Simulation summary

At the HISS level, MgSiO3 post-perovskite [Cmcm] shows a calculated energy gap of 8.4 eV. As measured, MgSiO3 (enstatite, Pbca) has a band gap of 8.8 eV (300 K, normal-incidence specular reflectance).

According to SG4, V$_{2}$Ti$_{2}$SiC$_{2}$ [#12] has a calculated energy gap of 0.0 eV.

According to HSE06 hybrid DFT, the (100) surface of KNaMoO2F4 [P4/nmm] (6.0 Å film) has a calculated energy gap of 4.2 eV.

According to DD-PBE0, Mg2AgGaSe4 [I-42m] has a calculated energy gap of 2.6 eV.

At the PBEsol+DMFT level, ScRh3 [Pm-3m] shows a calculated energy gap of 0.0 eV.

According to DFT (PBEsol), Al$_{3}$Cr(0001) surface [#194] (4.5 Å film) has a calculated energy gap of 0.0 eV.

At the HSE06 hybrid DFT level, Be4Sn4P6BiSb [P1] shows a calculated energy gap of 0.8 eV.

According to HSEsol, ordered MgSe$_{0.25}$Te$_{0.75}$(11-20) surface [#160] (4.5 Å film) has a calculated energy gap of 3.7 eV.